Calculated properties

Q: What does HISS give for interstitial O in monoclinic HfO2 (net spin 1 μB at charge -1 and 0 μB at charge -2) (remark: one charge is never the lowest (negative U))?
A: The mass-weighted displacement ΔQ between charge states -1 and -2 is 4.34 amu^½ Å and the largest atomic displacement between the -1 and -2 charge states is 0.34 Å.